## a Si dangling bond (backed by three O) with P in place of the Si near the interface of nitrided SiO2 on Si(001), 5.9 Å into the amorphous SiO2 from interface 1
r2SCAN results
remark: one site in one model; not checked against measurements
passivation reaction energy (negative if exothermic) exchanging atoms with black P and Si (Fermi level at mid-gap of Si): 1.03 eV

## Si dangling bond (backed by two N and one O) with P in place of the Si near the interface of Si4O5N2 on Si(001), 4.1 Å into the amorphous Si4O5N2 from interface 1
r2SCAN results
remark: one site in one model; includes a wider rearrangement of the stack; not checked against measurements
passivation reaction energy (negative if exothermic) exchanging atoms with black P and Si (Fermi level at mid-gap of Si): 0.64 eV

## Si dangling bond (backed by two Ge and one O) with P in place of the Si near the interface of HfO2/SiO2 on Si0.75Ge0.25(001) strained to Si, 0.4 Å into the Si0.75Ge0.25 from interface 4, the lower (001) face of Si0.75Ge0.25 against SiO2
HSE06 results
remark: one site in one model; not checked against measurements
passivation reaction energy (negative if exothermic) exchanging atoms with black P and Si (Fermi level at mid-gap of Si0.75Ge0.25): -0.42 eV